{"compound": "AgGaTe2", "space_group": "I-42d", "method": "DFT-PBEsol", "remark": "doubtful", "average distance from the Ag site to its 4 nearest neighbors [Å]": 2.736}